First-principles data

According to GGA-PBEsol, InCu$_{4}$Ca (F$\bar{4}$3m, cubic) (under biaxial strain of +3% in the (110) plane) has a density of states within about 0.2 eV of the Fermi level of 0.467 states/eV per atom, an energy relative to the unstrained cell of 13.52 meV/atom and a mean in-plane stress, positive in tension of 4.655 GPa.